ScCr6Ge6 (10-11) surface in P6/mmm, 7.6 Å slab / r²SCAN+rVV10 (remark: doubtful) / spin polarisation in the vicinity of the Fermi level -3.53 % / highest spin magnetic moment among all atomic sites 3.047 μB